PdPt$_{3}$Te$_{4}$ (C2/m) / LDA (remark: doubtful: it includes the strain energy of another functional's geometry) / energy of mixing from PdTe and PtTe in the P63/mmc structure -2.725 meV/atom